DFT results

According to r²SCAN, Mn₈CoNiPt₆ (Cmmm, no. 65) has an atomic volume of 14.0 Å3/atom.